compound & case & theory & remark & distance from the Cu solute to the nearest Si atom [Å] & distance from the Cu solute to the nearest Ta atom [Å] & distance from the Cu solute to the nearest Mo atom [Å] & net Bader charge of the Cu solute [e] & volume of the Voronoi polyhedron around the Cu solute [Å3] \\
\hline
Cu at a Mo site of the coincidence interface joining the (110) face of tetragonal MoSi2 to the (110) face of bcc Ta & most stable site, one solute atom per 1.06 nm², matched at 3:7 surface cells, rotated by 24.7°, Ta strained by 1.4% and -3.1% & r2SCAN & an idealized interface, with no sites tried inside the Ta & 2.45 & 2.81 & 2.99 & -0.24 & 14.1 \\